First-principles data

When Cl at the O position (Cl$_\text{O}$) in orthorhombic lithium metagermanate (space group Cmc2$_1$) (8b position, fractional coordinates 0.15, 0.18, 0.4, optimal growth conditions for forming the defect) is calculated with r²SCAN with HSE06 band edges, the defect formation enthalpy with the Fermi energy at midgap is 1.15 eV.